Calculated properties

Calculations on BaTaRhO6 in P312 with SevenNet-0+D3(BJ) (machine-learned potential) yield a polycrystalline shear modulus in the Voigt-Reuss-Hill approximation of 24.43 GPa, an isotropic Young's modulus in the Voigt–Reuss–Hill (VRH) scheme of 66.60 GPa, an elastic stiffness constant C11 of 140.7 GPa, an elastic stiffness constant C12 of 87.17 GPa, an elastic stiffness constant C13 of 59.42 GPa and an elastic stiffness constant C33 of 82.56 GPa. With r²SCAN, we obtain for IrScLu5O12 in #1 a polycrystalline shear modulus in the Voigt-Reuss-Hill approximation of 75.24 GPa, an isotropic Young's modulus in the Voigt–Reuss–Hill (VRH) scheme of 196.0 GPa, a maximum atom-resolved spin moment of 1.361 μB, an energy of mixing ΔE_mix (reference states: Sc6IrO12 and Lu6IrO12, both in space group R-3) of 2.195 meV/atom, a Poisson's ratio νH in the Hill approximation of 0.302 and a longitudinal wave speed cL in a polycrystal of 5.400 km/s. Calculations on Sr5PbTe6 in P-31m with SevenNet-l3i5 (machine-learned potential) yield a polycrystalline shear modulus in the Voigt-Reuss-Hill approximation of 15.28 GPa, an isotropic Young's modulus in the Voigt–Reuss–Hill (VRH) scheme of 39.21 GPa, an ω_max(Γ) of the simulation cell of 143.0 cm⁻¹, an energy of mixing ΔE_mix (reference states: SrTe and PbTe, both in space group P63/mmc) of -3.413 meV/atom, a Poisson's ratio νH in the Hill approximation of 0.283 and a longitudinal wave speed cL in a polycrystal of 3.151 km/s. With SevenNet-0 (machine-learned potential), we obtain for GaNiGd in #189 a polycrystalline shear modulus in the Voigt-Reuss-Hill approximation of 19.95 GPa, an isotropic Young's modulus in the Voigt–Reuss–Hill (VRH) scheme of 55.84 GPa, an elastic stiffness constant C11 of 109.9 GPa, an elastic stiffness constant C12 of 73.28 GPa, an elastic stiffness constant C13 of 88.71 GPa and an elastic stiffness constant C33 of 119.0 GPa. Calculations on CoFeB in #46 with MACE-MPA-0 (machine-learned potential) yield a polycrystalline shear modulus in the Voigt-Reuss-Hill approximation of 150.3 GPa, an isotropic Young's modulus in the Voigt–Reuss–Hill (VRH) scheme of 373.0 GPa, an ω_max(Γ) of the simulation cell of 509.6 cm⁻¹, an energy of mixing ΔE_mix (reference states: Fe2B and Co2B, both in space group I4/mcm) of -25.49 meV/atom, a Poisson's ratio νH in the Hill approximation of 0.240 and a longitudinal wave speed cL in a polycrystal of 7.459 km/s. Calculations on Rh3IrP8 in #1 with SevenNet-l3i5 (machine-learned potential) yield a polycrystalline shear modulus in the Voigt-Reuss-Hill approximation of 42.28 GPa, an isotropic Young's modulus in the Voigt–Reuss–Hill (VRH) scheme of 116.9 GPa, an ω_max(Γ) of the simulation cell of 439.8 cm⁻¹, an energy of mixing ΔE_mix (reference states: RhP2 and IrP2, both in space group P21/c) of -2.128 meV/atom, a Poisson's ratio νH in the Hill approximation of 0.382 and a longitudinal wave speed cL in a polycrystal of 5.740 km/s. With PET-OMat-S (machine-learned potential), we obtain for VBaN3 in #63 a polycrystalline shear modulus in the Voigt-Reuss-Hill approximation of 19.19 GPa, an isotropic Young's modulus in the Voigt–Reuss–Hill (VRH) scheme of 53.53 GPa, a Poisson's ratio νH in the Hill approximation of 0.395, a longitudinal wave speed cL in a polycrystal of 4.808 km/s, a transverse elastic wave velocity in the polycrystal of 2.007 km/s and a θD from the mean sound velocity of 267.9 K. When Na (Im-3m) is measured, the shear modulus is 2.53 GPa (bcc, 298 K), the Young's modulus is 6.8 GPa (bcc, 298 K), the C11 is 7.38 GPa (single crystal, 299 K, adiabatic), the C12 is 6.3 GPa (cubic, single crystal, 298 K, adiabatic), the C44 is 4.2 GPa (cubic, single crystal, 298 K, adiabatic) and the Poisson's ratio is 0.32 (bcc, polycrystal, derived from measured elastic moduli). Calculations on Na in #229 with PET-OMat-S (machine-learned potential) yield a polycrystalline shear modulus in the Voigt-Reuss-Hill approximation of 2.63 GPa, an isotropic Young's modulus in the Voigt–Reuss–Hill (VRH) scheme of 7.10 GPa, an elastic stiffness constant C11 of 8.94 GPa, an elastic stiffness constant C12 of 7.43 GPa, an elastic stiffness constant C44 of 5.63 GPa and a Poisson's ratio νH in the Hill approximation of 0.351. With MACE-MPA-0 (machine-learned potential), we obtain for Cu8Pt2Rh in #12 a polycrystalline shear modulus in the Voigt-Reuss-Hill approximation of 52.19 GPa, an isotropic Young's modulus in the Voigt–Reuss–Hill (VRH) scheme of 140.9 GPa, a Poisson's ratio νH in the Hill approximation of 0.350, a longitudinal wave speed cL in a polycrystal of 4.403 km/s, a transverse elastic wave velocity in the polycrystal of 2.115 km/s and a θD from the mean sound velocity of 301.4 K. Calculations on AlIn4P2Sb3 in #5 with GGA-PBEsol yield a polycrystalline shear modulus in the Voigt-Reuss-Hill approximation of 26.42 GPa, an isotropic Young's modulus in the Voigt–Reuss–Hill (VRH) scheme of 68.08 GPa, a Poisson's ratio νH in the Hill approximation of 0.288, a hardness (Vickers, empirical estimate) of 3.990 GPa and a longitudinal wave speed cL in a polycrystal of 4.142 km/s. With PET-OMAD-S (machine-learned potential), we obtain for Ga3In3PAs5 in #8 a polycrystalline shear modulus in the Voigt-Reuss-Hill approximation of 30.22 GPa, an isotropic Young's modulus in the Voigt–Reuss–Hill (VRH) scheme of 77.48 GPa, a Poisson's ratio νH in the Hill approximation of 0.282 and a hardness (Vickers, empirical estimate) of 4.564 GPa. Calculations on PdPt4Co in #123 with EAM (force field) yield a polycrystalline shear modulus in the Voigt-Reuss-Hill approximation of 66.29 GPa, an isotropic Young's modulus in the Voigt–Reuss–Hill (VRH) scheme of 183.4 GPa, an elastic stiffness constant C11 of 381.7 GPa, an elastic stiffness constant C12 of 201.5 GPa, an elastic stiffness constant C13 of 230.4 GPa and an elastic stiffness constant C33 of 284.1 GPa. Calculations on Ta2TiHfGe2 in #107 with PET-OMat-S (machine-learned potential) yield a polycrystalline shear modulus in the Voigt-Reuss-Hill approximation of 57.37 GPa, an isotropic Young's modulus in the Voigt–Reuss–Hill (VRH) scheme of 152.5 GPa, an elastic stiffness constant C11 of 192.5 GPa, an elastic stiffness constant C12 of 164.4 GPa, an elastic stiffness constant C13 of 77.75 GPa and an elastic stiffness constant C33 of 314.8 GPa. With PET-OMAD-S (machine-learned potential), we obtain for GaAlHg4Cu10 in #65 a polycrystalline shear modulus in the Voigt-Reuss-Hill approximation of 27.90 GPa, an isotropic Young's modulus in the Voigt–Reuss–Hill (VRH) scheme of 77.68 GPa, an ω_max(Γ) of the simulation cell of 288.7 cm⁻¹, a Poisson's ratio νH in the Hill approximation of 0.392, a longitudinal wave speed cL in a polycrystal of 3.700 km/s and a transverse elastic wave velocity in the polycrystal of 1.558 km/s. Calculations on Co4PtNi3 in R3m with MACE-MPA-0 (machine-learned potential) yield a polycrystalline shear modulus in the Voigt-Reuss-Hill approximation of 95.32 GPa, an isotropic Young's modulus in the Voigt–Reuss–Hill (VRH) scheme of 247.0 GPa, an elastic stiffness constant C11 of 371.4 GPa, an elastic stiffness constant C12 of 146.6 GPa, an elastic stiffness constant C13 of 108.2 GPa and an elastic stiffness constant C33 of 350.3 GPa. Calculations on AlMo4W in #2 with SevenNet-l3i5 (machine-learned potential) yield a polycrystalline shear modulus in the Voigt-Reuss-Hill approximation of 58.26 GPa, an isotropic Young's modulus in the Voigt–Reuss–Hill (VRH) scheme of 161.3 GPa, a Poisson's ratio νH in the Hill approximation of 0.385, a longitudinal wave speed cL in a polycrystal of 5.462 km/s, a transverse elastic wave velocity in the polycrystal of 2.365 km/s and a θD from the mean sound velocity of 317.0 K. Calculations on Sr5CaZn4Ga2 in P3m1 with MACE-MPA-0 (machine-learned potential) yield a polycrystalline shear modulus in the Voigt-Reuss-Hill approximation of 19.86 GPa, an isotropic Young's modulus in the Voigt–Reuss–Hill (VRH) scheme of 47.84 GPa, an ω_max(Γ) of the simulation cell of 140.0 cm⁻¹, an energy of mixing ΔE_mix (reference states: Ca3Zn2Ga and Sr3Zn2Ga, both in space group P-3m1) of 7.665 meV/atom, a Poisson's ratio νH in the Hill approximation of 0.205 and a longitudinal wave speed cL in a polycrystal of 3.594 km/s. With GGA-PBEsol, we obtain for Ba2TeH2 in I4/mmm a polycrystalline shear modulus in the Voigt-Reuss-Hill approximation of 18.08 GPa, an isotropic Young's modulus in the Voigt–Reuss–Hill (VRH) scheme of 45.97 GPa, an elastic stiffness constant C11 of 72.97 GPa, an elastic stiffness constant C12 of 15.86 GPa and an elastic stiffness constant C13 of 22.59 GPa. With PET-OMat-S (machine-learned potential), we obtain for NiPdCo2Ge8 in #5 a polycrystalline shear modulus in the Voigt-Reuss-Hill approximation of 44.95 GPa, an isotropic Young's modulus in the Voigt–Reuss–Hill (VRH) scheme of 119.5 GPa, an ω_max(Γ) of the simulation cell of 256.8 cm⁻¹, an energy of mixing ΔE_mix (reference states: Co3NiGe8 and Pd3NiGe8, both in space group C2) of 13.69 meV/atom, a Poisson's ratio νH in the Hill approximation of 0.329 and a longitudinal wave speed cL in a polycrystal of 4.790 km/s. With EAM (force field), we obtain for CuNi4 in #139 a polycrystalline shear modulus in the Voigt-Reuss-Hill approximation of 81.98 GPa, an isotropic Young's modulus in the Voigt–Reuss–Hill (VRH) scheme of 211.3 GPa, an elastic stiffness constant C11 of 301.9 GPa, an elastic stiffness constant C12 of 65.39 GPa, an elastic stiffness constant C13 of 135.0 GPa and an elastic stiffness constant C33 of 227.1 GPa. With GGA-PBEsol, we obtain for CuZnS2 in #115 a polycrystalline shear modulus in the Voigt-Reuss-Hill approximation of 24.14 GPa, an isotropic Young's modulus in the Voigt–Reuss–Hill (VRH) scheme of 66.22 GPa, a Poisson's ratio νH in the Hill approximation of 0.371, a longitudinal wave speed cL in a polycrystal of 5.153 km/s, a transverse elastic wave velocity in the polycrystal of 2.330 km/s and a θD from the mean sound velocity of 298.3 K. Calculations on Zn2HgSeTe2 in #8 with PET-MAD-S 1.6+D3(BJ) (machine-learned potential) yield a polycrystalline shear modulus in the Voigt-Reuss-Hill approximation of 21.15 GPa, an isotropic Young's modulus in the Voigt–Reuss–Hill (VRH) scheme of 55.56 GPa and a Poisson's ratio νH in the Hill approximation of 0.314. Calculations on Cu2ZnSiS3Se in Ama2 with SevenNet-0 (machine-learned potential) yield a polycrystalline shear modulus in the Voigt-Reuss-Hill approximation of 24.17 GPa, an isotropic Young's modulus in the Voigt–Reuss–Hill (VRH) scheme of 65.01 GPa, an ω_max(Γ) of the simulation cell of 443.8 cm⁻¹, a Poisson's ratio νH in the Hill approximation of 0.344, a longitudinal wave speed cL in a polycrystal of 4.875 km/s and a transverse elastic wave velocity in the polycrystal of 2.374 km/s. With PET-OMAD-S (machine-learned potential), we obtain for Pb3Hg3SeTeS4 in Cm a polycrystalline shear modulus in the Voigt-Reuss-Hill approximation of 7.67 GPa, an isotropic Young's modulus in the Voigt–Reuss–Hill (VRH) scheme of 21.29 GPa, an ω_max(Γ) of the simulation cell of 283.4 cm⁻¹, an energy of mixing ΔE_mix (reference states: Pb3Hg3SeTe5 and Pb3Hg3SeS5, both in space group Cm) of 22.34 meV/atom, a Poisson's ratio νH in the Hill approximation of 0.388 and a longitudinal wave speed cL in a polycrystal of 2.350 km/s.